DFT results

Task: estimate the GGA-PBE result for SiGe (#156).
Answer: isotropic shear modulus μ (Hill approximation) 54.80 GPa, isotropic Young's modulus in the Voigt–Reuss–Hill (VRH) scheme 132.2 GPa, C11 155.2 GPa, C12 41.33 GPa and C13 27.63 GPa

Task: estimate the GGA-PBEsol result for InGaN₂ (indium gallium nitride) (#123).
Answer: isotropic shear modulus μ (Hill approximation) 115.0 GPa, isotropic Young's modulus in the Voigt–Reuss–Hill (VRH) scheme 287.9 GPa, C11 367.6 GPa, C12 69.72 GPa, C13 140.1 GPa and C33 303.2 GPa

Task: estimate the PET-OMat-S (machine-learned potential) result for intermetallic PtCoAl (#156).
Answer: isotropic shear modulus μ (Hill approximation) 67.65 GPa, isotropic Young's modulus in the Voigt–Reuss–Hill (VRH) scheme 178.5 GPa, C11 253.4 GPa, C12 121.4 GPa, C13 100.1 GPa and C33 338.7 GPa

Q: What does PET-OMat-S (machine-learned potential) give for AlVC₂ (aluminum vanadium carbide) (#160)?
A: The isotropic shear modulus μ (Hill approximation) is 56.02 GPa, the isotropic Young's modulus in the Voigt–Reuss–Hill (VRH) scheme is 150.8 GPa, the C11 is 255.0 GPa, the C12 is 131.0 GPa, the C13 is 112.0 GPa and the C33 is 254.2 GPa.

Q: What does rev-vdW-DF2 give for beta-gallium telluride (remark: doubtful)?
A: The isotropic shear modulus μ (Hill approximation) is 15.86 GPa, the isotropic Young's modulus in the Voigt–Reuss–Hill (VRH) scheme is 39.02 GPa, the C11 is 70.67 GPa, the C12 is 18.46 GPa, the C13 is 7.71 GPa and the C33 is 30.01 GPa.

Q: What does PET-OMat-S (machine-learned potential) give for NiSrBaAsO₆ (#129)?
A: The isotropic shear modulus μ (Hill approximation) is 65.54 GPa, the isotropic Young's modulus in the Voigt–Reuss–Hill (VRH) scheme is 166.0 GPa, the maximum zone-centre vibrational frequency of the computational cell is 666.8 cm-1 and the ΔE relative to the F4̄3m configuration is -9.044 meV atom⁻¹.

Q: What does rVV10 give for PbAs₂Se₂Te₂ (#166)?
A: The isotropic shear modulus μ (Hill approximation) is 23.93 GPa, the isotropic Young's modulus in the Voigt–Reuss–Hill (VRH) scheme is 59.91 GPa, the C11 is 87.32 GPa, the C12 is 21.70 GPa and the C13 is 27.23 GPa.

Task: estimate the MACE-MPA-0 (machine-learned potential) result for Na₂TaNbO₆ (sodium tantalum niobium oxide) (#146).
Answer: isotropic shear modulus μ (Hill approximation) 39.88 GPa, isotropic Young's modulus in the Voigt–Reuss–Hill (VRH) scheme 101.7 GPa, C11 186.5 GPa, C12 82.44 GPa, C13 24.23 GPa and C33 99.15 GPa

Task: estimate the SevenNet-l3i5 (machine-learned potential) result for Sn₂Si₃Ge₅ (#160).
Answer: isotropic shear modulus μ (Hill approximation) 24.28 GPa, isotropic Young's modulus in the Voigt–Reuss–Hill (VRH) scheme 65.11 GPa, C11 105.3 GPa, C12 50.74 GPa, C13 47.19 GPa and C33 112.2 GPa

Q: What does MACE-MPA-0 (machine-learned potential) give for IrHf2NbO8 (Cmm2)?
A: The isotropic shear modulus μ (Hill approximation) is 77.32 GPa, the isotropic Young's modulus in the Voigt–Reuss–Hill (VRH) scheme is 207.1 GPa, the ν (Hill average) is 0.339, the polycrystalline longitudinal sound velocity is 6.056 km/s, the transverse elastic wave velocity in the polycrystal is 2.989 km/s and the Debye temperature from elastic constants is 432.6 K.

Q: What does PET-OMat-S (machine-learned potential) give for Mo₃ZnN (molybdenum zinc nitride) (#221)?
A: The isotropic shear modulus μ (Hill approximation) is 105.9 GPa, the isotropic Young's modulus in the Voigt–Reuss–Hill (VRH) scheme is 276.6 GPa, the C11 is 460.4 GPa, the C12 is 126.6 GPa, the C44 is 77.38 GPa and the ν (Hill average) is 0.306.

Q: What does GGA-PBEsol give for cubic double perovskite GaSr₂SbO₆?
A: The isotropic shear modulus μ (Hill approximation) is 97.27 GPa, the isotropic Young's modulus in the Voigt–Reuss–Hill (VRH) scheme is 243.5 GPa, the C11 is 278.1 GPa, the C12 is 106.2 GPa and the C44 is 105.7 GPa.